DFT-HSE06 gives MoGa<sub>16</sub>La<sub>7</sub>O<sub>36</sub> [Cm, no. 8] a computed energy band gap of 2.49 eV.
DFT-HSE06 predicts that Cu<sub>2</sub>SiTeS<sub>2</sub> [Cmc2<sub>1</sub>, no. 36] has a computed energy band gap of 1.76 eV.
DFT-HSE06 predicts that AlMgLa<sub>3</sub>BaO<sub>8</sub> [Amm2, no. 38] has a computed energy band gap of 4.00 eV.
DFT-HSE06 predicts that CuNaTe [P4/nmm, no. 129] has a computed energy band gap of 1.74 eV.
DFT-r2SCAN predicts that Eu3Rh [Pnma] has a computed energy band gap of 0.00 eV.
DFT-r2SCAN gives NbO<sub>2</sub> [P2<sub>1</sub>/c, no. 14] a computed energy band gap of 0.41 eV. In the lab, NbO2 (I41/a) shows a band gap of 0.88 eV.
r²SCANh predicts that SnTi<sub>7</sub>O<sub>16</sub> [P1, no. 1] has a computed energy band gap of 3.78 eV.
DFT-r2SCAN predicts that Co<sub>3</sub>Fe<sub>2</sub>Ge [Cmmm, no. 65] has a computed energy band gap of 0.00 eV.